DFT results

MACE-MPA-0 (machine-learned potential) predicts that In2Al4NSb5 (space group P3m1) (at 6 GPa) has a mean atomic volume of 25.9 Å³/atom.